With RPBE//rev-vdW-DF2, we obtain for CHCCHCC* → CCCHCC* + H* on O-precovered Al/Co-terminated CoAl(110) (4.4 O/nm²) (in-plane cell area 0.91 nm²) (remark: the layer rearranges into a lower form than its reference; counts from the reactant's rearranged layer) an activation barrier from the adsorbed reactant of 0.84 eV and a reverse activation barrier from the separately adsorbed products of 0.96 eV. Calculations on the nitrogen vacancy with an added sulfur atom near the interface of SiO2 deposited on the polar faces of GaN (depth 1.3 Å in the GaN, Ga-polar (0001) face against SiO2, interface 1) with HISS (remark: one site in one model; the defect moves or rebonds away from this site; includes a wider rearrangement of the stack; a lower state of another sort isn't counted; its rebonding leaves an atom further out short of a bond; not checked against measurements) yield a passivation reaction energy (negative if exothermic) exchanging atoms with orthorhombic S8 (Fermi level at mid-gap of GaN) of -2.24 eV and a passivation reaction energy (negative if exothermic) from H2S, releasing H2 (Fermi level at mid-gap of GaN) of -1.75 eV. With RPBE on r2SCAN geometries, we obtain for the recoil ejection of Mo from the surface of bare β-Mo2N(001) (PKA: Mo with 2 Mo–N bonds to the surface, depth from topmost atom: 0.43 Å, direction: outward normal, cell: 1.44 nm², temperature: 0 K) (remark: not checked against measurements) a frozen-atom removal energy (to take neutral Mo far away with every atom frozen) of 7.34 eV. With HSE06 hybrid DFT, we obtain for a complex of a C substitutional on Si and interstitial K in alpha-quartz silicon(IV) oxide (space group P3221) (charge 0, spin 1/2, about C1 symmetry, nucleus: O with 1 C at 1.37 Å, 1 Si at 1.64 Å and 1 K at 2.48 Å, 1.37 Å from the atom with the most spin) an isotropic ¹⁷O hyperfine coupling a of -12.5 MHz, an axial ¹⁷O hyperfine coupling b (A∥ = a + 2b) of -16.3 MHz, a quadrupole coupling eQVzz/h of ¹⁷O of -9.22 MHz, a field-gradient asymmetry η of 0.39, a net spin on the atom (in its Voronoi cell) of 0.085 electrons and a net s spin on the atom (in its PAW sphere) of 0.002 electrons. With B2GP-PLYP-D3(BJ)//ωB97X-D3(BJ), we obtain for the gas-phase dissociative ionization e⁻ + WCl4(OiPr)2 → WCl3(OiPr)2⁺ + Cl + 2 e⁻ (remark: not checked against measurements) a thermochemical threshold energy at 0 K of 9.71 eV. Calculations on the Rh(hfac)(CO)2* → Rh(CF3C(O)CC(CF3)O)(CO)2* + H* step on a rhodium(111) surface precovered with 7.6 oxygen atoms per nm² (1.57 nm² cell, hfac: hexafluoroacetylacetonate) with harmonic transition-state theory on r2SCAN+rVV10//rev-vdW-DF2 (remark: the same calculation in rev-vdW-DF2 missed its lab check on clean surfaces' barriers; the layer rearranges into a higher form than its reference, and a lower one may exist; the layer has a lower arrangement that the search missed; the barrier may be too high, as the path starts above the reactants' lowest state; the surface itself rearranges; the search may have missed a lower arrangement of the layer; the slab's lower magnetic state isn't used; may be too fast, as any rise to the separated fragments isn't counted) yield a log10 of the forward rate constant in s⁻¹ (200 °C) of -11.1, a log10 of the forward rate constant in s⁻¹ (300 °C) of -7.0 and a log10 of the forward rate constant in s⁻¹ (400 °C) of -4.1. Calculations on bulk SnO2 (P42/mnm) in which Se substitutes for 3.12 mol% of the O (dopant density 1.7×10²¹ cm⁻³) (neutral dopant array, unrelaxed cell (undoped r2SCAN lattice), site symmetry m, SOC off) with LAK on r2SCAN geometries (remark: not checked against measurements; another form is close in energy, and other methods may prefer it) yield a dopant scattering potential for electrons (rms matrix element times cell volume, between states 0.82 Å⁻¹ apart and 1.90 eV from the band edge) of 41 eV Å³. Calculations on Si at the Σ3 (111)[1-10] symmetric tilt grain boundary in bcc W (interstitial, 1.44 solute atoms per nm²) with r2SCAN meta-GGA yield a shortest Si-W distance of 2.31 Å, a Bader charge of the Si solute of -0.19 e and an expansion normal to the boundary, relative to the clean one of 0.15 Å.